Simulation summary

r²SCAN run on NaLi2AsO4 (Pmn21), N substituting for O (site 2 of 3), 1 in 16 finished: net spin moment of the cell = 1 μB, largest spin moment on one atom = 0.634 μB
r²SCAN+D3(BJ) run on CsAuI₄O₁₂ (C2, monoclinic), N atom occupying an O lattice site (N(O)) (site 3 of 6), 8.33% N doping (remark: doubtful: it relaxed to a cell whose proportions differ from the given one's by over 8%) finished: net spin moment of the cell = 1 μB, largest spin moment on one atom = 0.717 μB
LDA run on MnSnS₄, neutral missing Sn atom (v(Sn)) in a sheet, supercell of 36 atoms (remark: doubtful: the moment doesn't fit the electron count, so bands are partly filled on this k-mesh) finished: net spin moment of the cell = 17.47 μB, largest spin moment on one atom = 3.115 μB
AM05 run on Mg₃In₂SnO₈ (Cm, monoclinic), neutral missing Mg atom (v(Mg)) (site 1 of 3), supercell of 28 atoms finished: net spin moment of the cell = 2 μB, largest spin moment on one atom = 0.613 μB
revTPSS run on Al₃PAs₂ (Pm, monoclinic), neutral missing As atom (v(As)) (site 3 of 4), supercell of 48 atoms finished: net spin moment of the cell = 1 μB, largest spin moment on one atom = 0.094 μB
r²SCAN+rVV10 run on ScBiO4 (Cmmm), Cd substituting for Sc, 1 in 4 finished: net spin moment of the cell = 1 μB, largest spin moment on one atom = 0.133 μB
PBEsol run on Na₅PuO₆ (C2/m, monoclinic), neutral missing O atom (v(O)) (site 1 of 2), supercell of 36 atoms finished: net spin moment of the cell = 5 μB
DD-PBE0 run on Ag₂In₂SiSe₆ (Cc, monoclinic), Pb atom occupying an In lattice site (Pb(In)) (site 1 of 2), 1/8 substitution (remark: doubtful) finished: net spin moment of the cell = 0.500 μB, largest spin moment on one atom = 0.106 μB
PBEsol run on CsReF₆ (R3̄, rhombohedral), O atom occupying a F lattice site (O(F)), 1/18 substitution finished: net spin moment of the cell = 5 μB, largest spin moment on one atom = 1.073 μB
vdW-DF-C09 run on TiIrCoSi (F4̄3m, cubic), Mg atom occupying a Ti lattice site (Mg(Ti)), 25% Mg doping (remark: not the ground state) finished: net spin moment of the cell = 6 μB, largest spin moment on one atom = 1.155 μB
r²SCAN run on LiCuAl₂Se₄ (I4̄2m, tetragonal), Ge atom occupying an Al lattice site (Ge(Al)), 1/8 substitution (remark: doubtful) finished: net spin moment of the cell = 0.112 μB, largest spin moment on one atom = 0.018 μB
mBJ run on ZrTiGe₂O₈ (P2, monoclinic), neutral missing Ge atom (v(Ge)) (site 2 of 2), supercell of 24 atoms finished: net spin moment of the cell = 4 μB, largest spin moment on one atom = 0.767 μB
MS-PBEl run on NaLuRuH₆ (F4̄3m, cubic), neutral missing Na atom (v(Na)), supercell of 36 atoms finished: net spin moment of the cell = 1 μB, largest spin moment on one atom = 0.222 μB
r²SCAN run on bixbyite In2O3 (Ia-3), Cr substituting for In (site 1 of 2), 1 in 16 finished: net spin moment of the cell = 3 μB, largest spin moment on one atom = 2.634 μB
r²SCAN+rVV10 run on InCrGaF₆ (C2, monoclinic), neutral Ga self-interstitial (Gaᵢ), supercell of 27 atoms finished: net spin moment of the cell = 11 μB, largest spin moment on one atom = 3.260 μB
TASK run on CsAcS₂ (R3̄m, rhombohedral), Cl atom occupying a S lattice site (Cl(S)), 1/14 substitution (remark: doubtful) finished: net spin moment of the cell = 0.215 μB, largest spin moment on one atom = 0.016 μB